Formula & Theory & Remark & Result \\
\hline
monolayer SnSe on Td-WTe2 & r2SCAN+rVV10 with HSE06 band edges & this method failed a lab check: a barrier's change between two contacts, against spectra & n-type SBH 1.36 eV; p-type SBH 0.187 eV \\
Al$_3$Zr gate electrode on Al$_2$O$_3$ & r2SCAN with HSE06 band edges & a learned potential made the glass; doubtful & p-type SBH 4.64 eV \\
GeO$_2$(10-10) (P3$_1$21) with a CaCO$_3$(10-11) (R-3c) overlayer & r2SCAN+rVV10 & - & minimum atom–atom distance between film and substrate 1.81 Å \\
Ba$_3$P$_4$(100) (Fdd2) contacted by TbHg(110) (Pm-3m) & r2SCAN+rVV10 with HSE06 band edges & this method failed a lab check: a barrier's change between two metals on one substrate; 4f levels left out & n-type SBH 0.157 eV; p-type SBH 0.913 eV \\